Simulation summary

Within DFT-PBEsol, BeZn₃Te₄ (space group P4̄m2, #115) (-1.2% biaxial strain in the (100) plane) is found to have a frequency of the lowest Γ-point optical mode (negative values denote imaginary frequencies) of 47.25 cm^-1, a direction-averaged optical dielectric constant of 8.620 and a directionally averaged long-wavelength refractive index of 2.936.